First-principles data

MoTi2Ge2Si4 (space group C222, #21) was studied in DFT-r2SCAN, where its lattice parameter a equals 4.755 angstrom, its length of lattice vector b equals 8.270 angstrom and its c-axis lattice parameter equals 6.544 angstrom.